[HSE06 with spin-orbit coupling] Pb2AsI (space group R-3m): narrowing of HSE06's band gap by spin-orbit coupling = 0.00 eV, band gap by HSE06 without spin-orbit coupling = 0.00 eV
[HSE06 with spin-orbit coupling] Pt₃Sb (space group I4/mmm, No. 139): narrowing of HSE06's band gap by spin-orbit coupling = 0.00 eV
[HSE06 with spin-orbit coupling] SnTeSe (space group P2₁/m, No. 11): narrowing of HSE06's band gap by spin-orbit coupling = 0.00 eV, band gap by HSE06 without spin-orbit coupling = 0.00 eV